Calculations on Nb2AuC [P63/mmc] with isotropic Eliashberg theory in r2SCAN yield a superconducting temperature by isotropic Eliashberg theory in r2SCAN of 1.2 K.